{"formula": "Ag4Cu3Al(11-20) slab", "sg": "R3m", "case": "4.2 Å film", "xc": "DFT (r2SCAN)", "avg. NN distance rNN [Å]": 2.568, "distance between the top and bottom atomic planes of the slab [Å]": 2.927, "minimum distance between any two atoms [Å]": 2.314}